a-InGaZnO4 (low density, 5.53 g/cc), Zn atom (bonded to 4 O; 3.27 Å from the defect) at interstitial H (charge -1; as H on metal; nearest metals Zn at 1.6 Å, In at 2.0 Å, Zn at 3.2 Å, Zn at 3.3 Å and In at 3.7 Å) | r2SCAN (remark: such values missed their lab check; a learned potential made the glass; usually not the lowest form at this charge) | ⁶⁷Zn quadrupolar coupling constant C_Q 26.0 MHz | EFG asymmetry parameter η 0.56